Compound, Space group, Functional, Lowest optical phonon at the zone centre (negative if imaginary) [cm⁻¹]
L12 HfPt3, Pm-3m, LDA, 118.9